DFT results

- bare Mo(110), surface Mo atom (bonded to 10 Mo, and to C, O and Co of the adsorbate; 0.1 Å above the adsorbate-free surface's top heavy atom) beside the adsorbed product of the step Co(C5H5)(CO)* → Co(C5H5)* + CO* (earlier: CoCp(CO)2 dissociates at its bond to CO), coverage 0.89 per nm²: r²SCAN+rVV10 (remark: the product may have lower forms) d_min(Mo–Mo) 2.70 Å, Mo-Mo bond length (max) 3.24 Å, distance from surface Mo to the bonded C atom of the adsorbate 2.35 Å, distance from surface Mo to the bonded O atom of the adsorbate 2.36 Å, distance from surface Mo to the bonded Co atom of the adsorbate 2.85 Å